First-principles data

Task: estimate the the RPA on formation and cohesion (on r²SCAN's orbitals) result for zinc-blende InP (F-43m) (remark: from fcc In).
Answer: formation energy in the random phase approximation -0.312 eV/atom
In experiments on InP (F-43m), the formation enthalpy is -22 kcal/mol.

Q: What does the RPA on formation and cohesion (on r²SCAN's orbitals) give for Ti6Fe5Rh (Cmmm) (remark: from hcp Ti)?
A: The formation energy in the random phase approximation is -0.315 eV/atom.

Task: estimate the the RPA on formation and cohesion (on r²SCAN's orbitals) result for C14 TiZn2 (P63/mmc) (remark: from hcp Ti).
Answer: formation energy in the random phase approximation -0.15 eV/atom

Q: What does the RPA on formation and cohesion (on r²SCAN's orbitals) give for Sr₂ZnN₂ (strontium zinc nitride) (I4/mmm, #139)?
A: The formation energy in the random phase approximation is -0.67 eV/atom and the RPA atomization energy per atom is 3.41 eV/atom.

Q: What does the RPA on formation and cohesion (on r²SCAN's orbitals) give for BaSnF6 (R-3) (remark: from white Sn)?
A: The formation energy in the random phase approximation is -3.30 eV/atom.

Task: estimate the the RPA on formation and cohesion (on r²SCAN's orbitals) result for Y₄Ni₃C₅ (yttrium nickel carbide) (C2/m, #12).
Answer: formation energy in the random phase approximation -0.41 eV/atom and RPA atomization energy per atom 5.86 eV/atom

Task: estimate the the RPA on formation and cohesion (on r²SCAN's orbitals) result for Mg₃SeS₂ (P3̄m1, #164).
Answer: formation energy in the random phase approximation -1.67 eV/atom and RPA atomization energy per atom 3.66 eV/atom

Q: What does the RPA on formation and cohesion (on r²SCAN's orbitals) give for Zr2CuSi2 (C2/m) (remark: from hcp Zr)?
A: The formation energy in the random phase approximation is -0.76 eV/atom.

Task: estimate the the RPA on formation and cohesion (on r²SCAN's orbitals) result for Mn₃FeS₆ (manganese iron sulfide) (R3̄, #148) (remark: from α-Mn).
Answer: formation energy in the random phase approximation -0.74 eV/atom

Q: What does the RPA on formation and cohesion (on r²SCAN's orbitals) give for antiperovskite Ce3AlN (Pm-3m)?
A: The formation energy in the random phase approximation is -0.668 eV/atom.

Q: What does the RPA on formation and cohesion (on r²SCAN's orbitals) give for beta-calcium nitride?
A: The formation energy in the random phase approximation is -0.82 eV/atom and the RPA atomization energy per atom is 3.66 eV/atom.
Experimentally, Ca3N2 (Ia-3) has a formation enthalpy of -431.8 kJ/mol.

Task: estimate the the RPA on formation and cohesion (on r²SCAN's orbitals) result for B2 MgLa (Pm3̄m, #221).
Answer: formation energy in the random phase approximation -0.145 eV/atom
As measured, MgLa (Pm-3m) has a formation enthalpy of -24.3 kJ/mol (298 K).